Calculated properties

HSE06 on r²SCAN+rVV10 geometries predicts that non-polar orthorhombic (Pbcn) HfO2 with Sc on 3.12% of the cation sites and Ta on 3.12% of the cation sites (stress-free, one quasi-random Hf30ScTaO64 cell) (remark: not checked against measurements) has an energy relative to the polar Pca21 phase of -11.0 meV per formula unit.
r2SCAN predicts that Fe-doped antipolar orthorhombic Pbca HfO2 with 18.8% Fe on the cation sites and 4.69% charge-compensating O vacancies on the O sites (zero stress, one Hf26Fe6O61 special quasirandom structure (SQS)) (remark: not checked against measurements) has an energy relative to the polar Pca21 phase of -6.9 meV per formula unit.
HSE06 on r²SCAN+rVV10 geometries predicts that Ga-Ta co-doped m-Hf0.5Zr0.5O2 (P21/c), 12.5 cat% Ga and 12.5 cat% Ta (zero stress, one Hf12Zr12Ga4Ta4O64 special quasirandom structure (SQS)) (remark: not checked against measurements) has an energy relative to the polar Pca21 phase of -65.1 meV per formula unit.
PBEsol gives tetragonal P42/nmc ZrO2 with La and Ta substituting 3.12% and 3.12% of the cations, respectively (zero stress, one Zr30LaTaO64 special quasirandom structure (SQS)) (remark: the same calculation in r2SCAN+rVV10 missed its lab check) an energy relative to the polar Pca21 phase of 22.4 meV per formula unit.
r²SCAN+rVV10 gives antipolar orthorhombic ZrO2 (Pbca) with 3.12 cat.% La, 3.12 cat.% Gd and charge-compensating oxygen vacancies (1.56% of O sites) (zero stress, one Zr30LaGdO63 special quasirandom structure (SQS)) (remark: not checked against measurements) an energy relative to the polar Pca21 phase of -12.0 meV per formula unit.
r2SCAN gives non-polar orthorhombic (Pbcn) Hf0.5Zr0.5O2 with La on 6.25% of the cation sites and F on 3.12% of the anion sites (stress-free, one quasi-random Hf15Zr15La2O62F2 cell) (remark: not checked against measurements) an energy relative to the polar Pca21 phase of 38.6 meV per formula unit.
LDA gives Gd,Ga-codoped m-Hf0.5Zr0.5O2 (P21/c), 6.25% Gd and 6.25% Ga per cation site, compensating V_O on 3.12% of O sites (zero stress, one Hf14Zr14Gd2Ga2O62 special quasirandom structure (SQS)) (remark: not checked against measurements) an energy relative to the polar Pca21 phase of -23.7 meV per formula unit.
r2SCAN predicts that P42/nmc Hf0.5Zr0.5O2 containing 6.25 cation% Sc, compensating O vacancies on 1.56% and further uncompensated O vacancies on 1.56% of the O sites (zero stress, one Hf15Zr15Sc2O62 special quasirandom structure (SQS)) (remark: the same calculation in r2SCAN+rVV10 missed its lab check) has an energy relative to the polar Pca21 phase of 28.2 meV per formula unit.
LDA gives tetragonal (P42/nmc) ZrO2:Sb with Sb at a cation-site fraction of 12.5% and compensating V_O at an O-site fraction of 3.12% (zero stress, one Zr28Sb4O62 special quasirandom structure (SQS)) (remark: the same calculation in r2SCAN+rVV10 missed its lab check; the tetragonal cell is distorted, and is tetragonal only on average) an energy relative to the polar Pca21 phase of -38.6 meV per formula unit.
PBEsol gives monoclinic (P21/c) Hf0.5Zr0.5O2 with Ni on 6.25% of the cation sites and compensating vacancies on 3.12% of the O sites (stress-free, one quasi-random Hf15Zr15Ni2O62 cell) (remark: not checked against measurements) an energy relative to the polar Pca21 phase of -54.0 meV per formula unit.
r2SCAN predicts that tetragonal (P42/nmc) ZrO2 with Ga on 6.25% of the cation sites and compensating vacancies on 1.56% of the O sites (stress-free, one quasi-random Zr30Ga2O63 cell) (remark: the same calculation in r2SCAN+rVV10 missed its lab check) has an energy relative to the polar Pca21 phase of -0.4 meV per formula unit.
r²SCAN+rVV10 gives Hf0.5Zr0.5O2:Gd,F (P21/c monoclinic) with 6.25% cation-site Gd and 3.12% anion-site F (zero stress, one Hf15Zr15Gd2O62F2 special quasirandom structure (SQS)) (remark: not checked against measurements) an energy relative to the polar Pca21 phase of -28.6 meV per formula unit.